Formula, Space group, Case, Method, Remark, Result, expt.
luzonite-type Ga3InP4, "P-43m, no. 215", -, WC, -, electron effective mass 0.13 electron masses, -
CuLi2Sb, "P6_3/mmc, no. 194", -, DFT (PBEsol), -, formation energy -0.41 eV per atom, -
AlCuTi, "I4mm, no. 107", -, EAM (force field), doubtful: it relaxed to a cell whose proportions differ from the given one's by over 8%, volume 15.6 Å³ per atom, -
AlCuO2, "R-3m, no. 166", -, AM05, -, calculated smallest direct gap 0.932 eV, -
MgSe2TeZn2, "P3m1, no. 156", -, PBE+D3(BJ), -, electron effective mass 0.12 electron masses, -
Mg2Si, Fm-3m, +1.5% uniaxial strain along [001], DFT (PBEsol), doubtful: the gap is so narrow that the bands may be crossed or inverted, calculated band gap 0.07 eV, "unstrained Mg2Si (antifluorite, Fm-3m): band gap 0.77 eV (0 K)"
Ca2Ge, "Fm-3m, no. 225", -, DFT (PBE), -, calculated smallest direct gap 0.590 eV, -
NbRh3, "Pm-3m, no. 221", in the unit cell of HfRh3, PW91, -, density of states within about 0.2 eV of the Fermi level 0.657 states/eV per atom; mean Fermi velocity 4.769 10⁵ m/s, -
rock salt LuS, "Fm-3m, no. 225", -0.75% biaxial strain parallel to (001), DFT (PBEsol), -, resistivity from phonons at 300 K (in the basal plane) 18.74 μΩ cm; resistivity from phonons at 300 K (along c) 20.59 μΩ cm; electron-phonon coupling constant λ 0.691; electrons' mean free path at 300 K 4.788 nm, -
SrCu2P2, I4/mmm, -, r2SCAN meta-GGA, -, volume 16.6 Å³ per atom, -
AlInN2, Cm, -, PET-OMAD-S (machine-learned potential), -, volume 12.8 Å³ per atom, -
rock-salt SrS, Fm-3m, +1.5% biaxial strain in the (001) plane, DFT (PBEsol), doubtful, electron effective mass 0.41 electron masses, -